First-principles data

Ge2 Hf1 N8 Si3 (space group C2, No. 5) by SevenNet-0 (machine-learned potential) (remark: without LO-TO splitting) -> highest optical phonon frequency at Γ 914 cm⁻¹